Calculated properties

CoMo2Ti3 (space group P4/mmm, no. 123), (101) facet, 11.6 Å film | optB88-vdW | net spin moment 0.00 μ_B/atom